r2SCAN+rVV10 predicts that one H2 molecule in CaMgSi2O6 in non-crystalline form (at one cell's bottleneck, in a ring of 4 Ca, 1 Mg, 1 Si and 6 O atoms, centred 1.93 Å from the nearest atom of the undisturbed glass, closest contact H to O 2.01 Å) (remark: a learned potential made the glass) has a hop length d over the migration barrier of 5.0 Å, a largest shift in position of a glass atom from before to after the hop of 0.2 Å, a saddle-point energy of that single hop relative to its higher-energy endpoint (lower-precision settings) of 0.73 eV and an ETS − E(deeper site) for that single hop at coarser settings of 0.79 eV.
HSE06 predicts that a substitutional Te impurity next to a substitutional Te impurity in diamond cubic silicon (space group Fd-3m, #227) (in its lowest form at each charge) (remark: a charge isn't stable at this strain) has a thermodynamic transition level +1/0 above the valence band edge for +2% biaxial strain on (001), in the most stable defect orientation of 0.849 eV.
transition-state theory with Eckart tunneling on PW6B95-D3(BJ)//ωB97X-D3(BJ) gives the gas-phase silylation reaction Pt(CH3)2(cod) + SiHCl3 ⟶ Pt(SiCl3)(CH3)(cod) + CH4 (cod: 1,5-cyclooctadiene) (remark: not checked against measurements) a log10 of the bimolecular rate constant in cm³/(molecule·s) at 100 °C (high-pressure limit) of -24.4, a log10 of the bimolecular rate constant in cm³/(molecule·s) at 200 °C (high-pressure limit) of -22.6, a log10 of the bimolecular rate constant in cm³/(molecule·s) at 300 °C (high-pressure limit) of -21.5 and a log10 of the bimolecular rate constant in cm³/(molecule·s) at 400 °C (high-pressure limit) of -20.7.
r²SCAN predicts that F-43m AlP containing 7.6×10²⁰ cm⁻³ of C_P defects (3.12% of P sites) (periodic array of neutral dopants, at the undoped r2SCAN lattice, no spin-orbit coupling) (remark: the same calculation in HSE06 missed its lab check) has a theoretical band-gap change ΔEg for jellium hole doping of the pure host to the same carrier concentration of 0.027 eV, a hole optical mass in the jellium-doped pure host at equal carrier density of 0.645 mₑ and an unscreened plasma frequency ħω_p (undoped host, same hole density, compensating jellium) of 1.27 eV.
PBEsol predicts that the band of the symmetric C-H stretch of CH2 bonded to two C (one mode per cell) at the reacting site after the step N-H* + Ru(EtCp)(dmpd) → N-Ru(EtCp)* + Hdmpd (dmpd = 2,4-dimethylpentadienyl) on (0001) surface of β-Si3N4 bearing 6.0 NH2 and 6.0 NH per square nanometer (1.5 nm² cell) (remark: not checked against measurements; the product may have lower forms) has an out-of-plane IR intensity per cell of 14 km/mol.
RPBE//rev-vdW-DF2 predicts that the reaction AlH3(N(CH3)3)* → AlH2(N(CH3)3)* + H* on Al-terminated RuAl(100) precovered with 2.5 Me-amd per nm² (1.61 nm² cell, Me-amd: N,N'-dimethylacetamidinate) (remark: the clean surface's cell may differ in width) has a TS energy shift, covered minus clean surface, gas-referenced of 1.39 eV.
r2SCAN+rVV10 gives the etch step (*Ge)(*GeF)2GeF + NH3(g) → (*Ge)(*GeF)2Ge(NH2) + HF(g) (NH3 replacing F) on Ge(110) with one F bonded to every outermost Ge atom (1.36 nm² cell) (remark: this method missed its lab check on barriers) a barrier height measured from the adsorbed state of 0.68 eV, a relative energy of the transition state, with the separated reactants as zero of -0.31 eV, a barrier for the reverse step, starting from an intermediate of 0.29 eV and an overall barrier height with desorption, max(Ej − Ei) for state j after state i of 1.16 eV.
r2SCAN+rVV10 with HSE06 band edges + a hydrogenic model with r2SCAN's band mass predicts that a C-for-As substitution in Al2SbAs (space group P-4m2, #115) (an ordered alloy, in the growth that favours it most, with chemical potentials relative to the elements of 0 eV for C and -0.82 eV for As) (remark: not checked against measurements) has an E_f(q = 0, EF = E_VBM) of 2.07 eV.